First-principles data

Ga2Al2SnO8 in C2/m, +1% uniaxial strain along [001] | GGA-PBE | a-axis length 12.01 Å | cell parameter along the b axis 3.062 Å | unit cell dimension c 9.704 Å | ρ 4.935 g/cc | average nearest-neighbor distance 1.892 Å | shortest center-to-vertex distance in the Sn coordination polyhedron 2.057 Å
HfWO<sub>5</sub> (hafnium tungsten oxide) in Pmn2<sub>1</sub> | HSE06@PBE | theoretical energy band gap 2.59 eV
VRuSi (vanadium ruthenium silicide) in P-62m | GGA-PBE | volume per atom 13.7 A^3/atom
Sc<sub>3</sub>YB<sub>2</sub>N<sub>6</sub> in Cm, -1% biaxial strain parallel to (100) | PET-OMAD-S (machine-learned potential) | volume per atom 14.3 A^3/atom